Crystal; Space group; Case; Functional; Remark; Hole mass (harmonic mean over directions) [m_e]
Na2InGaSe4; Amm2; -; sX-LDA; doubtful; 1.372
SbAlI6; C2/m; -; rev-vdW-DF2; -; 2.171
CSe2; Pa-3; -; MS-PBEl; -; 1.227
PtS; P42/m; -; GFN1-xTB (tight binding); doubtful; 0.744
NaBiTi2O6; C2/c; -; LAK; doubtful; 3.484
CsRbNaYCl6; F-43m; -0.8% biaxial strain in the (001) plane; LDA; doubtful; 1.642
NaHgPS4; I-4; -; PBEsol; -; 1.458
ZrSn2PtS8; P3m1; -; rev-vdW-DF2; -; 1.724